Simulation summary

La2PtAgZn4 in Amm2 by PBEsol (remark: without LO-TO splitting) => maximum zone-center phonon frequency (no LO-TO splitting) 192 cm-1
kesterite CZGS in #82, biaxial ε∥ = +3%, (100) plane by PBEsol (remark: without LO-TO splitting) => maximum zone-center phonon frequency (no LO-TO splitting) 350 cm-1
Te2SeSO8 in Cm, +1% biaxial strain in the (010) plane by r2SCAN (remark: without LO-TO splitting) => maximum zone-center phonon frequency (no LO-TO splitting) 970 cm-1
IrAgCu3 in #8, +3.6% (001) biaxial strain, out-of-plane dimension fixed by r2SCAN (remark: without LO-TO splitting) => maximum zone-center phonon frequency (no LO-TO splitting) 221 cm-1
Cs4Mg2Pb2As3P in #42, cell parameters taken from Cs4Mg2Cd2As3P by r2SCAN (remark: without LO-TO splitting) => maximum zone-center phonon frequency (no LO-TO splitting) 239 cm-1
K2CaH3F in Immm, +1% biaxial strain in the (001) plane by PET-MAD-S 1.6 (machine-learned potential) (remark: without LO-TO splitting) => maximum zone-center phonon frequency (no LO-TO splitting) 1256 cm-1
Cd2Zn3STe4 in R3m by PET-OMAD-S+D3(BJ) (machine-learned potential) (remark: without LO-TO splitting) => maximum zone-center phonon frequency (no LO-TO splitting) 313 cm-1
AgCu2Al in #40 by PET-MAD-S 1.6 (machine-learned potential) (remark: without LO-TO splitting) => maximum zone-center phonon frequency (no LO-TO splitting) 292 cm-1
EuCoGe3 in #107 by SevenNet-l3i5 (machine-learned potential) (remark: without LO-TO splitting) => maximum zone-center phonon frequency (no LO-TO splitting) 291 cm-1
InCuHfSe3 in #63 by PET-OMat-S (machine-learned potential) (remark: without LO-TO splitting) => maximum zone-center phonon frequency (no LO-TO splitting) 205 cm-1
Ta2GaB in #160 by r2SCAN (remark: without LO-TO splitting) => maximum zone-center phonon frequency (no LO-TO splitting) 705 cm-1
PbSnS3 in #12 by vdW-DF-cx (remark: without LO-TO splitting) => maximum zone-center phonon frequency (no LO-TO splitting) 335 cm-1